Computed values

With rev-vdW-DF2, we obtain for CrFe₂Al (space group P4/mmm) a mean density of states in a window of roughly ±0.2 eV centred on EF of 1.157 states/eV per atom, an average Fermi velocity of 1.923 10⁵ m/s and a largest on-site spin moment of 0.000 μ_B.
Calculations on HoFe₃BC (space group P6₃/mmc) with PET-OMat-S (machine-learned potential) yield a Hill shear modulus of 113.2 GPa, a Young's modulus (Voigt–Reuss–Hill average) of 289.5 GPa, a largest normal-mode wavenumber at the simulation cell's Brillouin-zone center of 672.4 cm^-1, an enthalpy of mixing ΔH_mix from the P6/mmm end members HoFe₃B₂ and HoFe₃C₂ of 16.84 meV/atom, a ν (Hill average) of 0.279 and a longitudinal acoustic velocity (polycrystalline average) of 6.299 km s⁻¹.
Calculations on a (001) surface slab of CsLiPbSe₂ (slab thickness of about 10 Å, indexed in the ordered cell, Cs atoms nearest the surface replaced with K) with GGA-PBEsol yield a nearest-neighbor distance averaged over all atoms of 2.749 Å, a separation of the outermost nuclei along the surface normal of 6.115 Å and a distance from a substituted site to the nearest host atom in the film of 3.272 Å.
Calculations on NbNiSi₂ (space group P4/nmm) with GGA-PBEsol yield a V/N of 13.5 Å^3/atom.